DFT results

transition-state theory on rev-vdW-DF2//r²SCAN+rVV10 run on bare (111) face of copper, reaction [C2F3O2]* + HfCp(NMe2)3 → NMe2* + [C2F3O2]Hf(C5H5)(NMe2)2* (HfCp(NMe2)3 = (cyclopentadienyl)tris(dimethylamido)hafnium) at a full inhibitor layer of CF3COOH (bound by CF3COOH → C2O2F3* + ½ H2; 6.1 per nm²), less one molecule per cell,, 1.48 nm² supercell, gas pressure 10 Pa (remark: not checked against measurements; from a constrained structure, not a true saddle; the adsorbed precursor is ionized, so this holds only at about one per cell; with estimated vibrations) finished: log10 of the site-normalized net reaction rate in s⁻¹ at 150 °C, with competing channels neglected = -16.8, log10 of the site-normalized net reaction rate in s⁻¹ at 250 °C, with competing channels neglected = -14.1, log10 of the site-normalized net reaction rate in s⁻¹ at 350 °C, with competing channels neglected = -12.2
scalar-relativistic r²SCAN run on He + Te system (two neutral atoms in free space), for the lowest-energy unrestricted determinant found finished: expectation value of S² at a separation of 2.4 Å = 2.01, expectation value of S² at a separation of 2.6 Å = 2.01, expectation value of S² at a separation of 2.8 Å = 2.01, expectation value of S² at a separation of 3 Å = 2.01
rev-vdW-DF2 run on substitutional Al on the Ti site 4.2 Å below the Si-terminated C49-TiSi2(021) surface, axes a < c < b (remark: this method missed its lab check on pure metals; the real surface would probably be partly covered by its own adatoms) finished: reaction energy ΔE for host + Al(s) → Al-substituted host + Ti(s) = 3.48 eV
harmonic transition-state theory on optB88-vdW//rev-vdW-DF2 run on surface reaction CH3N(CH2)NH2(ads) + O(ads) → CH3N(CH)NH2(ads) + OH(ads) on Ru(0001) (remark: the same calculation in rev-vdW-DF2 missed its lab check on barriers) finished: 200 °C forward rate constant per site at unit coverages, log10(k/s⁻¹) = -2.7, 300 °C forward rate constant per site at unit coverages, log10(k/s⁻¹) = 0.1, 400 °C forward rate constant per site at unit coverages, log10(k/s⁻¹) = 2.1, base-10 logarithm of the per-site reverse rate constant in s⁻¹ at 300 °C and unit coverages = 4.6